| Compound | Space group | Functional | Remark | Hole effective mass mh* harmonically averaged over directions [m0] |
|---|---|---|---|---|
| Rb3NbO8 | I-42m | r2SCAN | doubtful | 4.456 |